MgCdSTe (P3m1), +1% uniaxial strain along [0001], other dimensions held / PBEsol+D3(BJ) (remark: without LO-TO splitting) / highest-frequency Γ mode without LO–TO splitting: 356 cm^-1
Mg2Si (Fm-3m) / LDA (VWN) / calculated band gap: 0.16 eV; vs measured: band gap = 0.77 eV (antifluorite, 0 K)
InAl2As2Bi (P3m1) / PBEsol+D3(BJ) / second-order elastic constant C44: 23.23 GPa / Poisson's ratio (Voigt–Reuss–Hill average): 0.305 / longitudinal wave velocity of the polycrystalline aggregate: 4.169 km s⁻¹ / transverse acoustic velocity vT in polycrystalline form: 2.209 km s⁻¹ / elastic-constant Debye temperature TD: 246.3 K
CoPd7 (Fm-3m) / HSE12 (remark: doubtful) / density of electronic states g(E) within roughly 0.2 eV on either side of the Fermi level: 0.382 states/eV per atom
RbHg2InSe4 (I222) / RS-DDH / calculated min. direct gap: 2.657 eV
InAl3Sb4 (P3m1) / SevenNet-l3i5 (machine-learned potential) (remark: without LO-TO splitting) / highest-frequency Γ mode without LO–TO splitting: 271 cm^-1
BaZn (P4/mmm), on the lattice of BaMg / HSE06 / calculated band gap: 0.00 eV
SrRuSi3 (I4mm) / PET-OMat-S (machine-learned potential) / atomic volume: 18.4 Å^3/atom